| Formula | Symmetry | Functional | Remark | Electron effective mass [electron masses] |
|---|---|---|---|---|
| Na2ScBiS4 | P2/m | PBEsol | doubtful | 0.86 |
| Pb2CdSeS2 | C2/c | r2SCAN | doubtful | 0.20 |
| Fr2KBiH2F4 | I4/mmm | PBEsol | - | 0.71 |
| LuAgSe2 | P2/m | vdW-DF2 | - | 0.19 |
| LiClF6 | R-3 | HSE06 | doubtful: it relaxed to a cell whose proportions differ from the given one's by over 8% | 4.16 |
| MgLi2SiTe4 | I-42m | PBEsol | - | 0.34 |
| VCr3S6 | R-3 | r2SCAN+rVV10 | not the ground state | 1.66 |
| Sc2SSe2 | Immm | r2SCAN | - | 0.46 |
| Rb2AuI | P4/mmm | BEEF-vdW | - | 0.44 |
| NaHgSbO4 | I-4 | HSE12s | doubtful: it relaxed to a cell whose proportions differ from the given one's by over 8% | 0.43 |
| Cd3Hg2S3Se2 | R3m | HLE17 | - | 0.11 |
| InPS3 | Cmc21 | r2SCAN+D3(BJ) | - | 0.35 |